First-principles data

H in Ir-doped Rh (1000 ppm Ir, 150 °C)
functional: our DFT code (LDA)
migration energy barrier: 0.557 eV
trap binding energy (E_B): -0.00795 eV
log10(D_app [m²/s]): -12.96
log10 of the apparent solubility constant in mol/(m³ Pa^(1/2)): 0.128

H in vacancy-containing Pd (c_vac = 8 ppm, T = 125 °C)
functional: GGA-PBE
migration energy barrier: 0.251 eV
trap binding energy (E_B): 0.150 eV

H in Nb-doped W (8 ppm Nb, 280 °C)
functional: our DFT code (LDA)
migration energy barrier: 0.152 eV
trap binding energy (E_B): 0.131 eV
log10(D_app [m²/s]): -8.436
log10 of the permeation coefficient in mol/(m·s·√Pa): -15.01

H in Sc-doped Cu (1000 ppm Sc, 425 °C)
functional: VASP (PBEsol)
migration energy barrier: 0.410 eV
trap binding energy (E_B): 0.0670 eV
log10(D_app [m²/s]): -9.220
log10 of the permeation coefficient in mol/(m·s·√Pa): -11.78

H in vacancy-containing W (c_vac = 8 ppm, T = 500 °C)
functional: GGA-PBE
migration energy barrier: 0.159 eV
trap binding energy (E_B): 1.29 eV

H in Ti-doped Cu (8 ppm Ti, 160 °C)
functional: VASP (PBEsol)
migration energy barrier: 0.410 eV
trap binding energy (E_B): 0.100 eV
log10(D_app [m²/s]): -11.09
log10 of the permeation coefficient in mol/(m·s·√Pa): -14.62

H in Mo containing 50 ppm Ti at 141 °C and −1.5 GPa
functional: our DFT code (LDA)
remark: positive pressure is hydrostatic tension
migration energy barrier: 0.118 eV
trap binding energy (E_B): 0.217 eV
log10(D_app [m²/s]): -8.643
log10 of the permeation coefficient in mol/(m·s·√Pa): -13.71

H in Sc-doped Mo (1000 ppm Sc, 150 °C)
functional: GGA-PBE
migration energy barrier: 0.119 eV
trap binding energy (E_B): 0.265 eV